Calculated properties

According to PBEsol on HSE06 geometries, a Ga-site vacancy in zinc blende gallium arsenide [F-43m] (charge -2, spin 1/2, about C3v symmetry, nucleus: As with 4 Ga at 2.45 to 2.48 Å, 4.03 Å from the atom with the most spin, mean of 3 alike) (remark: sensitive to the k-mesh) has a ⁷⁵As nuclear quadrupole coupling constant of 6.31 MHz and a site spin magnetisation (Voronoi-cell integration) of 0.040 electrons.